DFT results

formula	system	theory	mean bond distance of Ca to its bonded neighbours [Å]
wurtzite GaN co-doped with Ca (16.7% of cation sites) and Si (16.7% of cation sites)	(0001) film at +2% biaxial strain, one quasi-random Ga32Ca8Si8N48 cell	r²SCAN+rVV10	2.283